Simulation summary

Formula  Symmetry  System  Functional  Remark  Result
Fe2S3  R-3c  (0001) surface, 11.7 Å film  GGA-PBE  doubtful  density of states N(E) averaged over approximately E_F ± 0.4 eV 0.925 states/eV per atom
fcc gold  -  -  GGA-PBE  -  density of states N(E) averaged over approximately E_F ± 0.4 eV 0.292 states/eV per atom
NbMo3S8  #25  Fe(Mo) defect (site 1 of 3), 1 of 6 replaced  PBE+D3(BJ)  -  density of states N(E) averaged over approximately E_F ± 0.4 eV 0.401 states/eV per atom; degree of spin polarisation around E_F 15.96 %; net spin magnetisation per cell 1.434 Bohr magnetons; largest on-site spin moment 1.191 Bohr magnetons
TaMoCo6  #123  Sc(Ta) defect, 1 of 4 replaced  GGA-PBEsol  -  density of states N(E) averaged over approximately E_F ± 0.4 eV 1.001 states/eV per atom
FeSi-type PtGa  -  Cd(Ga) defect, 1 of 16 replaced  r²SCAN  doubtful  density of states N(E) averaged over approximately E_F ± 0.4 eV 0.265 states/eV per atom
ordered HfSi0.5Ge0.5  #47  -  GGA-PBEsol  -  density of states N(E) averaged over approximately E_F ± 0.4 eV 0.482 states/eV per atom
L11 PtCu  #166  -  GGA-PBE  -  density of states N(E) averaged over approximately E_F ± 0.4 eV 0.500 states/eV per atom
NiPd  #164  Cu(Pd) defect (next to 3 Ni and 9 Pd), 8.33% Cu doping  GGA-PBE  -  density of states N(E) averaged over approximately E_F ± 0.4 eV 1.465 states/eV per atom; degree of spin polarisation around E_F -51.77 %; net spin magnetisation per cell 11.12 Bohr magnetons; largest on-site spin moment 0.783 Bohr magnetons